DFT results

Calculations on Rh2Se3 in Pbcn with r2SCAN + spin-orbit coupling (remark: The undoped crystal's own electrons and holes change the coefficient by 10 μV/K or more up to 10²⁰ per cm³ at 300 K, up to 10²⁰ at 600 K and up to 10²¹ at 900 K, and the second set's often at heavier doping and lower temperature too. Those values, of which some even have their sign reversed, hang on the overlap, and on giving electrons and holes the same relaxation time. r2SCAN can close a real gap. HSE06 gives these bands a gap of 0.20 eV) yield an intrinsic S at T = 300 K (DOS scattering model) of -2 μV K⁻¹, an intrinsic S at T = 600 K (DOS scattering model) of 7 μV K⁻¹ and an intrinsic S at T = 900 K (DOS scattering model) of 13 μV K⁻¹. With DFT (r2SCAN), we obtain for CaMg2WO6 in R3 (remark: signs depend on the cell's orientation) a piezoelectric stress coefficient e11 of -0.54 C m⁻², a piezoelectric stress coefficient e14 of 0.28 C m⁻², a piezoelectric stress coefficient e15 of -0.54 C m⁻², a piezoelectric stress coefficient e22 of -0.05 C m⁻², a piezoelectric stress coefficient e31 of 0.00 C m⁻² and a piezoelectric stress coefficient e33 of 0.19 C m⁻². With HSE06 + spin-orbit coupling, we obtain for holes in SiS2 in P21/c a (S²σ/τ)_max at T = 300 K of 20 ×10¹⁰ W/(m K² s), a (S²σ/τ)_max at T = 600 K of 34 ×10¹⁰ W/(m K² s) and a (S²σ/τ)_max at T = 900 K of 37 ×10¹⁰ W/(m K² s). With r2SCAN + spin-orbit coupling, we obtain for holes in the valence band of Sr4OF6 in P4_2/nmc (remark: The holes are so heavy that they may hop rather than move in bands, which the calculation assumes) a thermoelectric power at 300 K and a carrier density of 1e+18 cm⁻³ of 868 μV K⁻¹, a thermoelectric power at 300 K and a carrier density of 1e+19 cm⁻³ of 669 μV K⁻¹, a thermoelectric power at 300 K and a carrier density of 1e+20 cm⁻³ of 471 μV K⁻¹ and a thermoelectric power at 300 K and a carrier density of 1e+21 cm⁻³ of 271 μV K⁻¹. Calculations on holes in the valence band of YAgW2O8 in C2/m with HSE06 + spin-orbit coupling yield a (S²σ/τ)_max at T = 300 K of 10 ×10¹⁰ W/(m K² s), a (S²σ/τ)_max at T = 600 K of 12 ×10¹⁰ W/(m K² s) and a (S²σ/τ)_max at T = 900 K of 11 ×10¹⁰ W/(m K² s). With DFT (r2SCAN), we obtain for Ca2AlNbO6 in P21/c (at 300 K) a 3rd-order/2nd-order force ratio in percent for thermal displacements with classical statistics of 13, a percentage share of four-phonon interactions in the scattering of heat-conducting phonons of 7 and a Wigner coherence term as a percentage of total κL of 11. With r2SCAN + spin-orbit coupling, we obtain for holes in the valence band of CaCl2-type calcium bromide in Pnnm a peak thermoelectric power factor per relaxation time at 300 K for a thermopower magnitude of 100 μV/K or more of 3.8 ×10¹⁰ W/(m K² s). Calculations on NbRu in P4/mmm with DFT (r2SCAN) yield a slope of ω(P) for the highest-energy phonon of 2.1 cm-1/GPa, a Grüneisen parameter of the highest-frequency mode of 3.40, a lowest mode gamma of vibrations at 50 cm-1 or higher of 3.4 and a bulk modulus of 248 GPa. With r2SCAN + spin-orbit coupling, we obtain for holes in the valence band of Ge4Te3Se in R3m (remark: The undoped crystal's own electrons and holes change the coefficient by 10 μV/K or more up to 10¹⁹ per cm³ at 600 K and up to 10²⁰ at 900 K, and the second set's often at heavier doping and lower temperature too. Those values hang on the gap, and on giving electrons and holes the same relaxation time. r2SCAN usually makes a gap too narrow. HSE06 gives these bands a gap of 0.42 eV) a thermoelectric power at 600 K and a carrier density of 1e+18 cm⁻³ of 186 μV K⁻¹, a thermoelectric power at 600 K and a carrier density of 1e+19 cm⁻³ of 343 μV K⁻¹, a thermoelectric power at 600 K and a carrier density of 1e+20 cm⁻³ of 216 μV K⁻¹ and a thermoelectric power at 600 K and a carrier density of 1e+21 cm⁻³ of 64 μV K⁻¹. With DFT (r2SCAN), we obtain for Ba2LaAsO6 in Fm-3m an E_f of -2.76 eV/atom. Calculations on MgGeF4 in C2 (calculated at 300 K) with r2SCAN+rVV10 yield a median phonon mean free path for heat conduction of 13 nm, a median speed of heat-carrying phonons of 2.0 km s⁻¹ and a median relaxation time τ of the heat carriers of 6.5 ps. Calculations on holes in the valence band of SmBi2O4Cl in P4/mmm with hybrid DFT (HSE06) yield a thermoelectric power at 600 K and a carrier density of 1e+18 cm⁻³ of 672 μV K⁻¹, a thermoelectric power at 600 K and a carrier density of 1e+19 cm⁻³ of 474 μV K⁻¹, a thermoelectric power at 600 K and a carrier density of 1e+20 cm⁻³ of 280 μV K⁻¹ and a thermoelectric power at 600 K and a carrier density of 1e+21 cm⁻³ of 122 μV K⁻¹.